Calculated properties

GGA-PBEsol run on TiAl6 in C2/m, neutral Al vacancy (next to 12 Al), 56-atom cell, Ti-rich finished: ΔEf = 0.76 eV
r2SCAN+D3(BJ)-ATM run on Ta2CN in Cmc21, neutral Ta vacancy, 32-atom cell, from the pure elements (remark: doubtful: it includes the strain energy of another functional's geometry) finished: ΔEf = 4.23 eV
HSE06 hybrid DFT run on HfIn2MgO6 in R3, #146, neutral H interstitial defect (H_i), pure-element reservoirs, 40-atom supercell (remark: doubtful: it includes the strain energy of another functional's geometry) finished: ΔEf = 1.91 eV
r2SCAN meta-GGA run on Bi2Te3, neutral vacant Bi site (Vac_Bi) (5-fold site) in a sheet, 30-atom cell, Bi-rich growth conditions finished: ΔEf = 1.94 eV
DFT-LDA run on PbRb4SnZn2 in Amm2, #38, neutral Sn-on-Pb antisite (Sn_Pb), pure-element reservoirs, 32-atom supercell (remark: doubtful: it includes the strain energy of another functional's geometry) finished: ΔEf = -0.06 eV
HSE06 hybrid DFT run on Ir2La6RhRu in R3, #146, neutral vacant Ir site (Vac_Ir) (next to 6 La and 1 Rh), pure-element reservoirs, 30-atom supercell (remark: doubtful: it includes the strain energy of another functional's geometry) finished: ΔEf = 1.24 eV
r2SCAN-L run on GaMg2Pt9 in P4/mmm, #123, neutral Ga-on-Mg antisite (Ga_Mg), pure-element reservoirs, 24-atom supercell (remark: doubtful: it includes the strain energy of another functional's geometry) finished: ΔEf = 0.63 eV
DFT-LDA run on Cd5Se4Te2Zn in Cm, #8, neutral vacant Se site (Vac_Se) (site 1 of 4), pure-element reservoirs, 36-atom supercell (remark: doubtful: it includes the strain energy of another functional's geometry) finished: ΔEf = 3.29 eV
MS-B86bl run on Ti2MoAl in P4/mmm, neutral Mo vacancy, 32-atom cell, from the pure elements (remark: doubtful: it includes the strain energy of another functional's geometry) finished: ΔEf = 2.48 eV
r2SCAN+rVV10 run on Pb8S4SeTe3 in P-1, neutral Pb-on-S antisite (site 1 of 2), 32-atom cell, from the pure elements (remark: doubtful: it includes the strain energy of another functional's geometry) finished: ΔEf = 3.02 eV
r2SCAN meta-GGA run on Ga4Se3Te3 in Cm, neutral Se vacancy (site 2 of 3), 30-atom cell, from the pure elements finished: ΔEf = 2.42 eV
GGA-PBEsol run on C3Hf4N2Ta in Cm, #8, neutral vacant N site (Vac_N) (next to 4 Hf and 2 Ta), pure-element reservoirs, 30-atom supercell finished: ΔEf = 2.83 eV